Simulation summary

Compound	System	Theory	Remark	Result
OH-terminated SiO2(101) (α-cristobalite, single silanols, 4.9 OH nm⁻²)	etch step (*O)2Si(OH)2 + HF(g) → (*O)SiF(OH)2 + *OH (HF breaking the Si-O back bond; once the site has reacted with 1 H2O), 1.63 nm² cell	r²SCAN+rVV10	-	change in outward dipole moment per cell from the initial surface to the adsorbed products 0.50 e Å
OH-covered amorphous InGaZnO4 (6.9 nm⁻²)	etch step *Ga + *OH + HCl(g) → *Ga-Cl + H2O(g) (HCl turning OH into H2O, with its Cl going to Ga), 1.16 nm² cell	ωB97M-V//r²SCAN+rVV10	not checked against measurements; no saddle was found; one patch of a glass that a learned potential made; the barrier from the intact adsorbed state is unknown; the surface is metastable, as it has a lower form	overall activation energy with desorption included, taken as the largest climb from any state to a later one 0.63 eV
Mo at the (10-12)[1-210] symmetric tilt grain boundary in hcp Ru	substituting for Ru 3.4 Å from the boundary plane, one solute atom per 0.69 nm²	r²SCAN	this method missed its lab check	impurity segregation energy with respect to the substitutional position in bulk Ru (negative = attractive) -0.08 eV
c-silicon	C_i–F_i pair, charge 0, Cs symmetry, local vibrational mode: the 3rd highest of 3, mainly a stretch of Si-F	PBEsol at r²SCAN's lattice	-	harmonic frequency calculated in the 64-atom host supercell with one k-point 670 cm-1
O-decorated bcc Mo Σ11(113)[1-10] symmetric tilt GB	1.01 solute atoms per nm²	RPBE	the same calculation in r2SCAN missed its lab check	most negative segregation energy among the sites, from the most stable site in bulk Mo (negative = attractive) -2.26 eV
hydroxylated (-111) face of monoclinic-phase HfO2 bearing 2.3 terminal and 2.3 bridging OH groups per square nanometer	surface O atom (bonded to H and Hf, and to Hf of the adsorbate; donating an H bond to O; 0.3 Å above the adsorbate-free surface's top heavy atom) beside intact adsorbed HfCl4, coverage 0.76 per nm²	r²SCAN on r²SCAN+rVV10 geometries	partly dissociated, with a bond stretched by over 18%; at best metastable, as a reacted form is lower; a bond of the surface opens	Q_Bader of O (ground state) -1.32 e; Bader charge on core-ionised O, counting the hole's positive charge -0.82 e
tellurium-doped GaAs (F-43m) with a dopant concentration of 8.1×10²⁰ atoms/cm³ (3.7% of the arsenic replaced)	periodic array of neutral dopants, at the undoped r2SCAN lattice, no spin-orbit coupling	r²SCAN	not checked against measurements	dopant scattering strength for electrons 0.49 eV from the band edge at scattering vector 0.64 Å⁻¹, as rms matrix element times cell volume 20 eV Å³
zinc blende Ge0.5Si0.5	Cu_Ge, ordered model, charge -1	r²SCAN	rough, as its electronic state depends on the k-points; sensitive to a small gap between the defect's levels	k_stretch(Cu–Si) for the nearest Si 6.5 eV/Å²; Cu–Si stretching force constant for the 2nd to 3rd nearest Si atoms 5.9 eV/Å²; Cu–Si stretching force constant for the 4th nearest Si atom 5.1 eV/Å²
clean (110) facet of W	reaction ethanedithiol → S* + C2H4* + S* + H* + H* (in which further bonds part too; ethanedithiol = 1,2-ethanedithiol), 1.13 nm² cell	RPBE//r²SCAN+rVV10	r2SCAN+rVV10 missed its lab check on barriers; other bonds change too; the saddle covers only part of the step; the saddle may be that of another motion	activation energy E_a referenced to the adsorbed state 0.31 eV; TS energy relative to separated reactants -1.06 eV
a 3-atom Ag cluster on bare α-Al2O3(0001)	unreacted with the surface	PBEsol	the same calculation in r2SCAN+rVV10 missed its lab check; the flat form isn't level	energy of the heaped or upright form less the flat-lying form 0.13 eV
initially bare anatase TiO2(101), after replacing 7.8 O per nm² by 2 F each	removal of one surface atom as TiF4(g), 1.16 nm² cell	HSE06//r²SCAN+rVV10	not checked against measurements; a rebuilt layer, which a real surface needn't reach; an upper bound	energy required for removal at the least strongly held site found, any ligands being taken from the surface 0.78 eV
Cr(CO)6 adsorbate on NH2/NH-terminated β-Si3N4(0001) (6.0 NH2 nm⁻², 6.0 NH nm⁻²)	coverage 0.67 per nm², intact	rev-vdW-DF2//r²SCAN+rVV10	not checked against measurements	ΔE_ads (negative means binding) -0.33 eV